Within r2SCAN, Al2SiO5 (space group I41/amd) is found to have a formation energy of -3.19 eV/atom. Measurements on Al2SiO5 (phase not stated) find a formation enthalpy of -619.5 kcal/mol (298 K).

Within r2SCAN, ordered Hf0.5Ti0.5N (space group Fd-3m) is found to have a formation energy of -1.89 eV/atom.